Calculated properties

[PBEsol ΔSCF on HSE06 geometries] heterostructure of SiO2 on 4H-SiC with (11-20) substrate orientation, Si atom (bonded to 1 O at 1.83 Å and 3 C at 1.85 to 1.86 Å; 1.9 Å from the defect's centre; 2.3 Å into the 4H-SiC from the interface) at a C vacancy (charge +1; spin moment 1 μB; 2.2 Å into the 4H-SiC from the interface) in a stack (remark: atoms' shifts narrowly missed their lab check; one small model of the interface; the mean of any spin-split line; atoms move off their sites; the frozen core made Si's shifts 12% too large in test molecules): Si 2p binding energy shift with respect to the average in the interior of defect-free 4H-SiC = 1.36 eV
[PBEsol ΔSCF on HSE06 geometries] SiO2-covered Si(001) (model #3), Si atom (bonded to 2 O at 1.64 Å, 1 N at 1.68 Å and 1 Si at 2.29 Å; bonded to the added N; 0.6 Å into the Si from the interface) at a regular Si-Si bond with added NH (charge 0; 1.2 Å into the Si from the interface) in a stack (remark: atoms' shifts narrowly missed their lab check; one small model of the interface; the frozen core made Si's shifts 12% too large in test molecules): change in the same atom's Si 2p binding energy on introducing the defect = 0.29 eV, initial-state Si 2p binding energy shift relative to the same atom in the defect-free structure = -0.07 eV, final-state (screening) contribution to the Si 2p binding energy shift relative to the same atom in the defect-free structure = 0.36 eV